{"compound": "C4 Ge1 Si5", "space_group": "Cm", "method": "DFT (r2SCAN)", "formation energy [eV per atom]": -0.03}
{"compound": "Sr2AuP", "space_group": "R-3m", "method": "TPSS", "formation energy [eV per atom]": -0.89}
{"compound": "As2 Mg1 Zn2", "space_group": "P3̄m1", "method": "hybrid DFT (HSE06)", "formation energy [eV per atom]": -0.44}
{"compound": "HfPtPdCu", "space_group": "I-4m2", "method": "PET-OMAD-S (machine-learned potential)", "formation energy [eV per atom]": -0.77}